Simulation summary

With PBEsol, we obtain for chlorine in an interstitial position in Al6Re (space group Cmcm, orthorhombic) (remark: not checked against measurements; a lower pair with a displaced host atom isn't counted; a host atom left its site as it relaxed) a formation energy relative to the most stable Cl site in the extreme Al-rich limit, where a native defect has zero formation energy of 0.70 eV, a formation energy relative to the most stable Cl site in the extreme Re-rich limit, where a native defect has zero formation energy of 0.00 eV and a relative formation energy of Cl (most stable site = 0) at chemical potentials midway between the two limits of 0.00 eV.